Task: estimate the r²SCAN result for KPaO3 (Pm-3m).
Answer: ρ 6.39 g/cc, formation energy ΔE_cp relative to the most competing phases -63 meV atom⁻¹ and cohesive energy of the solid 6.52 eV per atom

Q: What does r²SCAN give for Ca2IrSi (R3m)?
A: The ρ is 4.49 g/cc, the formation energy ΔE_cp relative to the most competing phases is 45 meV atom⁻¹, the cohesive energy of the solid is 4.67 eV per atom and the D(E_F) is 0.75 per eV per atom.

Task: estimate the r²SCAN result for Al1 Au4 (P213).
Answer: ρ 15.93 g/cc, formation energy ΔE_cp relative to the most competing phases -12 meV atom⁻¹, cohesive energy of the solid 3.67 eV per atom and D(E_F) 0.28 per eV per atom
When Al1 Au4 (cubic) is measured, the density is 16.38 g/cm³ (X-ray density from lattice constant).

Q: What does r2SCAN+rVV10 give for B1 Ni6 Sn2 (Fm-3m)?
A: The ρ is 9.36 g/cc, the formation energy ΔE_cp relative to the most competing phases is 48 meV atom⁻¹, the cohesive energy of the solid is 4.96 eV per atom and the D(E_F) is 0.58 per eV per atom.